Calculated properties

ferroelectric orthorhombic HfO₂, lanthanum-on-hafnium substitution complexed with a silicon-on-hafnium substitution (La_Hf–Si_Hf), charge 0, spin 1/2, about C1 symmetry, nucleus: Si with 4 O at 1.66 to 1.70 Å, part of the defect, 3.01 Å from the atom with the most spin / r2SCAN on HSE06 geometries (remark: a lower, rearranged state exists; the electron may be partly the host's own) / site spin magnetisation (Voronoi-cell integration) -0.003 electrons